When a neutral Ni-on-Ag antisite (NiAg) (site 7 of 8) in NiAg8In5 (space group Pm, monoclinic) (28 atoms per supercell, pure elements as reference) is calculated with r2SCAN, the energy of formation is 0.4 eV. We ran LDA on the Sc2ZnAl2(100) surface (space group P4/mbm, tetragonal) (film 13.1 angstroms in thickness) and found that its electronic density of states near the Fermi level (within about 0.2 eV) is 0.826 states/eV per atom. When a (100)-oriented film of Ag4Al3 (≈11-Å-thick layer, film plane {211} in the underlying cubic frame, outermost Ag exchanged for Cu) is calculated with N12, the vacuum work function is 4.2 eV. We ran SOGGA on CaCu2Al (space group R-3m, rhombohedral) and found that its electronic density of states near the Fermi level (within about 0.2 eV) is 0.442 states/eV per atom and its Fermi velocity averaged over the Fermi surface is 7.370 10⁵ m/s. We ran HISS on the Mg5Rh6Bi(010) surface (space group Cmmm, orthorhombic) (film 13.2 angstroms in thickness) and found that its vacuum work function is 4.3 eV. When an ultrathin sheet of SnHgSe2 (space group R3m, rhombohedral) (layer count 1) is calculated with HISS, the computed electronic band gap is 1.0 eV. We ran PBEsol on LaCuRhGe2 (space group I-4m2, tetragonal) and found that its bulk modulus K is 118 GPa. When Ga6As4PSb (space group P1, triclinic) is calculated with HSE06, the E_f is -0.3 eV/atom. We ran optB88-vdW on a neutral N vacancy (site 4 of 4) in Hf4NbCN4 (space group Cm) (30-atom cell) and found that its electronic density of states near the Fermi level (within about 0.4 eV) is 0.333 states/eV per atom. When a substitutional C impurity at the P site (CP) (3-fold site) in WNiP (space group P31m, trigonal) (site fraction 1/9) is calculated with r2SCAN, the ΔE_sub is 2.5 eV. We ran r2SCAN on Ti2CuAl3 (space group P3m1) and found that its E_f is -0.2 eV/atom. We ran PBEsol on Hf5CdSi4 (space group P4/m, tetragonal) (middle pair) (remark: doubtful) and found that its binding energy Eb of the defect pair (negative for attraction) is -0.227 eV.